IrSn2 [Fm-3m]; DFT (r2SCAN); wavelength (dip in reflectance): 450 nm; reflectance (dip in reflectance): 39 %
intermetallic Y3Mg7Ru [P63/mmc]; DFT (r2SCAN); wavelength (dip in reflectance): 420 nm; reflectance (dip in reflectance): 56 %
intermetallic Mg2TaPd8 [C2/m]; DFT (r2SCAN); wavelength (dip in reflectance): 690 nm; reflectance (dip in reflectance): 58 %
intermetallic La2Pt3Zn2 [Cmcm]; DFT (r2SCAN); wavelength (dip in reflectance): 510 nm; reflectance (dip in reflectance): 45 %
YMnCoSi2 (yttrium manganese cobalt silicide) [I-4m2]; DFT (r2SCAN); wavelength (dip in reflectance): 400 nm; reflectance (dip in reflectance): 43 %
intermetallic HfTiRuRh [P4mm]; DFT (r2SCAN); wavelength (dip in reflectance): 630 nm; reflectance (dip in reflectance): 46 %
V2IrB2 (vanadium iridium boride) [Pnnm]; DFT (r2SCAN); wavelength (dip in reflectance): 400 nm; reflectance (dip in reflectance): 50 %
Ba2CaCu2 [P4/mbm]; DFT (r2SCAN); wavelength (dip in reflectance): 410 nm; reflectance (dip in reflectance): 43 %
intermetallic Zr2Au [I4/mmm]; DFT (r2SCAN); wavelength (dip in reflectance): 520 nm; reflectance (dip in reflectance): 55 %
intermetallic HfCuZn11 [C2/m]; DFT (r2SCAN); wavelength (dip in reflectance): 520 nm; reflectance (dip in reflectance): 56 %
Zr4Sb3 (zirconium antimonide) [I-43d]; DFT (r2SCAN); wavelength (dip in reflectance): 460 nm; reflectance (dip in reflectance): 38 %
intermetallic HfCu2Zn [P63/mmc]; DFT (r2SCAN); wavelength (dip in reflectance): 650 nm; reflectance (dip in reflectance): 41 %
intermetallic La2NiGa12 [P4/nbm]; DFT (r2SCAN); wavelength (dip in reflectance): 610 nm; reflectance (dip in reflectance): 58 %
Tm2CdGe2 [P4/mbm]; DFT (r2SCAN); wavelength (dip in reflectance): 700 nm; reflectance (dip in reflectance): 46 %
Ca2AgAl4Si3 (calcium silver aluminum silicide) [P-4m2]; DFT (r2SCAN); wavelength (dip in reflectance): 570 nm; reflectance (dip in reflectance): 52 %
intermetallic Rh6InGa5 [Cmmm]; DFT (r2SCAN); wavelength (dip in reflectance): 400 nm; reflectance (dip in reflectance): 42 %
intermetallic Mg2Ni [Fddd]; DFT (r2SCAN); wavelength (dip in reflectance): 580 nm; reflectance (dip in reflectance): 54 %
Rh2CuSi [P4/mmm]; DFT (r2SCAN); wavelength (dip in reflectance): 480 nm; reflectance (dip in reflectance): 47 %
Heusler ScNi2Sn; DFT (r2SCAN); wavelength (dip in reflectance): 500 nm; reflectance (dip in reflectance): 35 %
intermetallic Ba2AuIn5 [Cmcm]; DFT (r2SCAN); wavelength (dip in reflectance): 520 nm; reflectance (dip in reflectance): 57 %
Ca3Hf2ZrAs6 [C2/m]; DFT (r2SCAN); wavelength (dip in reflectance): 440 nm; reflectance (dip in reflectance): 28 %
Ag2AsS2 [C2/m]; DFT (r2SCAN); wavelength (dip in reflectance): 560 nm; reflectance (dip in reflectance): 21 %
Ca2AuSb (calcium gold antimonide) [Amm2]; r²SCAN+rVV10; wavelength (dip in reflectance): 420 nm; reflectance (dip in reflectance): 39 %
perovskite strontium ferrate(IV); r²SCAN+U; wavelength (dip in reflectance): 720 nm; reflectance (dip in reflectance): 17 %